Simulation summary

| crystal | space group | case | theory | remark | surface formation energy [J m-2] |
|---|---|---|---|---|---|
| tetragonal Au2ThSi2 | I4/mmm | (100) slab, 4.3 Å film | PET-OMat-S (machine-learned potential) | - | 1.09 |
| orthorhombic In3As2Sb | Cmc2_1 | (110) slab, 4.3 Å film | MACE-MPA-0 (machine-learned potential) | - | 0.36 |
| monoclinic ordered Sc0.2In0.8N | Cm | (010) slab, 5.3 Å film | PBEsol | - | 1.53 |
| monoclinic ZnAg2CaF8 | C2/m | (010) slab, 10.3 Å film | HSE06 | doubtful: it includes the strain energy of another functional's geometry | 0.18 |
| trigonal NaCsPH | P3m1 | (11-20) slab, 10.2 Å film | HSE06 | - | 0.30 |
| orthorhombic Cu2GeS3 | Cmc2_1 | (110) slab, 11.1 Å film | LDA | doubtful: it includes the strain energy of another functional's geometry | 0.56 |
| Sr2Cu | I4/mmm | (101) surface, 11.0 Å film | rev-vdW-DF2 | doubtful: it includes the strain energy of another functional's geometry | 0.60 |
| Sc3Ir2Co | P-3m1 | (10-10) surface, 11.6 Å film | HISS | doubtful: it includes the strain energy of another functional's geometry | 2.29 |